Simulation summary

Formula; Case; Theory; Remark; Result
H3PO4-induced splitting of YF2(H2O)-OY(OH)2(H2O) (Y2O3 model cluster) at its Y–O bond under aqueous conditions; 3 further explicit waters, etchant at 1 mol/L, a path on which the metal first binds the new group; LC-ωPBE-D3(BJ)/SMD//B3LYP-D4; "this method missed its lab check; in ωB97M-V/SMD it lies below a neighboring minimum, so is no barrier from that side; includes the metal's uptake of water; the metal may hold too few waters; forms with a further bridge, which can be much lower, were left out"; Gibbs free energy of TS3 (Y-O bond cleavage) relative to the separated reactants at 25 °C -139.1 kJ mol⁻¹
H2SO4-induced splitting of In(OH)2(H2O)-AsH2 (InAs model cluster) at its In–As bond under aqueous conditions; 3 further explicit waters, etchant at 1 mol/L, its parts already together, a path on which the metal first binds the new group; LC-ωPBE-D3(BJ)/SMD//B3LYP-D4; "this method missed its lab check; includes the metal's uptake of water; the metal may hold too few waters"; "Gibbs free energy of TS3 (In-As bond cleavage) relative to the separated reactants at 25 °C -31.2 kJ mol⁻¹; Gibbs free energy change from the separated reactants to the product complex at 25 °C -65.2 kJ mol⁻¹"
F⁻-induced Ti–O bond scission in the TiO2 model cluster Ti(OH)F2-OTi(OH)3 in water; 3 further explicit waters, etchant at 1 mol/L, a path on which the metal first binds the new group; r²SCAN-D4/SMD//B3LYP-D4; "this method missed its lab check; no saddle was found, so a constrained structure stands in for it; includes the metal's uptake of water; the metal may hold too few waters; forms with a further bridge, which can be much lower, were left out"; Gibbs free energy of TS3 (Ti-O bond cleavage) relative to the separated reactants at 25 °C -18.6 kJ mol⁻¹
aqueous cleavage of the Si-N bond of the silicon-rich nitride cluster model Si(SiH3)2(NH2)-NHSiH3 by HF; 3 further explicit waters, etchant at 1 mol/L, associative path; ωB97M-V/SMD//B3LYP-D4; "this method missed its lab check; no saddle was found, so a constrained structure stands in for it; in ωB97M-V/SMD it lies below a neighboring minimum, so is no barrier from that side"; Gibbs free energy of TS3 (Si-N bond cleavage) relative to the separated reactants at 25 °C -5.0 kJ mol⁻¹